DFT results

Q: What does rev-vdW-DF2 give for an ultrathin sheet of β-Cl$_2$Mg in P$\bar{3}$m1 (2 layers)?
A: The directionally averaged hole effective mass (harmonic mean) is 5.080 m_e.

Q: What does DFT (PBE) give for the (010) surface plane of monoclinic CdMg$_5$ in C2/m (4.8 Å film)?
A: The electron work function is 3.49 eV.

Q: What does r²SCAN+SOC give for neutral antisite Cu on the In sublattice in tetragonal CuInY$_2$ in P4/mmm (32-atom cell, from the pure elements) (remark: doubtful: it includes the strain energy of another functional's geometry)?
A: The ΔE$_f$ is 0.66 eV.

Q: What does DFT (PBEsol) give for trigonal Ga$_3$P$_2$Sb in P3m1?
A: The electronic DOS in a window of about ±0.2 eV centered on the Fermi energy is 0.034 states/eV per atom.

Task: estimate the DFT (PBEsol) result for the (100) surface of Hf4PtCd in C2/m (5.8 Å film) (remark: doubtful: it includes the strain energy of another functional's geometry).
Answer: surface energy per unit area 2.74 J/m²

Task: estimate the DFT (PBE) result for the (110) surface plane of CsCl-type CoHf (11.2 Å film).
Answer: surface energy per unit area 1.72 J/m²

Task: estimate the MACE-MPA-0 (machine-learned potential) result for ReW2MoO12 in P4mm (remark: doubtful: the cell and its end members may not have kept one structure).
Answer: mixing enthalpy with respect to P4mm W$_3$MoO$_{12}$ and P4mm Re$_3$MoO$_{12}$ 9.139 meV per atom

Q: What does B3LYP give for Mg on the Al site (site 1 of 3) in trigonal Al$_3$Ga$_2$InN$_6$ in P3m1 (11.1% Mg)?
A: The calculated largest eigenvalue gap in the neighborhood of the Fermi level is 2.198 eV and the calculated energy gap between occupied and unoccupied states is 0.000 eV.

Q: What does r2SCAN meta-GGA give for the (11-20) surface of Co2PtNi2 in R3m (3.9 Å film)?
A: The electron work function is 4.65 eV.

Task: estimate the r2SCAN meta-GGA result for Ge on the Al site (site 1 of 3) in monoclinic Al$_3$B$_5$N$_8$ in Cm (1 in 6).
Answer: calculated largest eigenvalue gap in the neighborhood of the Fermi level 1.867 eV and calculated energy gap between occupied and unoccupied states 0.482 eV

Q: What does DFT-LDA give for trigonal AuGaTe$_2$ in P3m1?
A: The electronic DOS in a window of about ±0.4 eV centered on the Fermi energy is 0.327 states/eV per atom.

Q: What does DFT (PBEsol) give for the (110) surface plane of cubic BaMg$_2$Tl in Fm$\bar{3}$m (10.8 Å film) (remark: doubtful)?
A: The electronic DOS in a window of about ±0.2 eV centered on the Fermi energy is 0.663 states/eV per atom.

Q: What does DFT-LDA give for a (001) film of MgO (about 8 Å thick, with Zn for the outermost Mg)?
A: The calculated min. direct gap is 2.814 eV.

Task: estimate the optB88-vdW result for the (110) surface of NbAs in I41md (4.9 Å film).
Answer: electron work function 4.83 eV

Q: What does DFT (PBEsol) give for Te on the As site (4-fold site) in tetragonal As$_2$P$_2$Zn$_4$Zr in P4/mmm (12.5% Te)?
A: The cell length a is 3.942 Å, the unit cell dimension c is 11.30 Å, the average distance from the dopant site to its 4 nearest neighbors is 2.905 Å and the per-atom volume change ΔV/V$_0$ is 1.425 %.

Q: What does DFT (PBE) give for the (010) surface of Al3InP2Sb2 in Cm (8.4 Å film)?
A: The electron affinity is 4.06 eV.

Task: estimate the r2SCAN meta-GGA result for the (010) surface plane of monoclinic N$_2$OTi$_2$ in Cc (5.1 Å film).
Answer: calculated E$_{gap}$ 1.94 eV

Q: What does PET-MAD-S 1.6 (machine-learned potential) give for neutral antisite S on the Mo sublattice in hexagonal Mo$_2$NbS$_8$Sn in P$\bar{6}$m2 (36-atom cell, from the pure elements) (remark: doubtful: it includes the strain energy of another functional's geometry)?
A: The ΔE$_f$ is 5.93 eV.

Q: What does DFT-LDA give for a (110)-oriented film of BSb (about 8 Å thick)?
A: The VBM depth below vacuum is 5.06 eV.

Q: What does DFT (PBE) give for the (11$\bar{2}$0) surface plane of hexagonal ordered Ta$_{0.5}$Nb$_{0.5}$N in P$\bar{6}$m2 (5.9 Å film)?
A: The electron work function is 4.20 eV.

Q: What does DFT (PBEsol) give for the (11$\bar{2}$0) surface plane of rhombohedral InLiO$_2$ in R$\bar{3}$m (7.9 Å film)?
A: The VBM depth below vacuum is 5.37 eV.

Task: estimate the vdW-DF-C09 result for a sheet of Sb2SeTe2 in R3m (1 layer).
Answer: heat of formation -0.09 eV per atom

Task: estimate the DFT (PBE) result for tetragonal F$_6$KSb in P4$_2$/mcm.
Answer: V/N 17.9 A^3/atom

Q: What does DFT (PBEsol) give for N on the O site (next to 1 Ti and 1 Zr) in tetragonal ordered PbZr$_{0.5}$Ti$_{0.5}$O$_3$ in P4mm (8.33% N)?
A: The cell length a is 3.933 Å, the unit cell dimension c is 8.753 Å, the average distance from the dopant site to its 2 nearest neighbors is 2.179 Å and the per-atom volume change ΔV/V$_0$ is 0.899 %.

Task: estimate the DFT (PBE) result for Si on the As site (site 4 of 5) in monoclinic ordered Ga$_{0.6}$Al$_{0.4}$As in Cm (1 in 15).
Answer: cell length a 7.051 Å, cell length b 4.075 Å, unit cell dimension c 16.72 Å, average distance from the dopant site to its 4 nearest neighbors 2.435 Å and per-atom volume change ΔV/V$_0$ -0.124 %

Q: What does PBE+D3(BJ) give for an ultrathin sheet of monoclinic PtS$_2$SeSnTe in Pm (2 layers)?
A: The nearest-neighbor distance averaged over all atoms is 2.537 Å, the separation of the outermost nuclei along the surface normal is 8.996 Å and the mean interlayer d-spacing is 5.657 Å.

Q: What does r2SCAN meta-GGA give for the (11$\bar{2}$0) surface plane of trigonal ordered Mg$_{0.5}$Cd$_{0.5}$S$_{0.5}$Se$_{0.5}$ in P3m1 (8.3 Å film)?
A: The VBM depth below vacuum is 6.56 eV.

Q: What does SevenNet-l3i5 (machine-learned potential) give for monoclinic Bi$_2$P$_2$STe$_2$ in P2/m (remark: doubtful: it relaxed to a cell whose proportions differ from the given one's by over 8%)?
A: The heat of formation is 0.08 eV per atom.

Q: What does DFT (PBEsol) give for orthorhombic ordered AlAs$_{0.125}$P$_{0.125}$Sb$_{0.75}$ in Amm2?
A: The mixing enthalpy with respect to Pmm2 Al$_4$PSb$_3$ and Pmm2 Al$_4$AsSb$_3$ is 0.235 meV per atom.

Q: What does vdW-DF2 give for the (0001) surface plane of rhombohedral Fe$_3$Ni$_2$ in R$\bar{3}$m (4.0 Å film)?
A: The electron work function is 4.62 eV.

Q: What does DFT (PBEsol) give for a neutral vacancy on the Li sublattice in FLi (32-atom cell)?
A: The net spin magnetic moment per cell is 1 μB and the maximum spin magnetic moment on a single atom is 0.083 μB.

Task: estimate the AM05 result for the (001) surface plane of monoclinic ordered Zr$_{0.5}$Ti$_{0.5}$O$_2$ in C2/m (19.4 Å film).
Answer: VBM depth below vacuum 7.94 eV